We ran PBEsol+D3(BJ) on NaYOsH6 (F-43m) (remark: doubtful) and found that its orientationally averaged effective hole mass (harmonic average) is 6.530 m₀.